Simulation summary

Compound  System  Theory  Remark  Mixing energy relative to isostructural GeSe and GeS sheets [meV atom⁻¹]
Ge2 S1 Se1  2D form  HSE  doubtful: it includes the strain energy of another functional's geometry  -1.811
Ge4 S3 Se1  2D form  r²SCAN  doubtful: it includes the strain energy of another functional's geometry  3.411